HfSSe (C2/m), sheet, 3 layers by PET-MAD-S 1.6+D3(BJ) (machine-learned potential) -> cleaving energy 0.36 J m⁻²
GeSb2Te4 (Pbam), sheet, 2 layers by r2SCAN+rVV10 -> cleaving energy 0.39 J m⁻²
HgTlF₆ (P1̄), two-dimensional crystal, thickness 1 layer by rev-vdW-DF2 -> cleaving energy 0.34 J m⁻²
Bi₂O₂ClBr (P4mm), two-dimensional crystal, thickness 1 layer by r2SCAN+D3(BJ) -> cleaving energy 0.36 J m⁻²